First-principles data

With transition-state theory on ωB97M-V//r²SCAN+rVV10, we obtain for HCOOH adsorbed on OH-terminated amorphous Al2O3 (7.2 OH nm⁻²) (surface cell area 1.11 nm², p = 10 Pa) (remark: not checked against measurements; includes a surface proton's move; one patch of a glass that a learned potential made; the slab has a lower form) a log10 of the equilibrium fractional coverage by the intact molecule, ignoring reactions (250 °C) of -1.8.

With transition-state theory on optB88-vdW//r²SCAN+rVV10, we obtain for imidazole adsorbed on bare W(110) (1.13 nm² cell, gas at 10 Pa) (remark: not checked against measurements) a log10 of the equilibrium fractional coverage by the intact molecule, ignoring reactions (250 °C) of 0.0.